rev-vdW-DF2 run on N-terminated ε-TaN(10-11) with one Ta atom 0.9 Å below the surface replaced by Mo finished: height of Mo above the clean surface's top atoms = -0.95 Å, displacement of Mo from the lattice site = 0.07 Å, distance from Mo to the nearest N = 1.95 Å, distance from Mo to the nearest Ta = 2.77 Å, Bader charge of Mo = 0.99 e, largest displacement of a host atom = 0.08 Å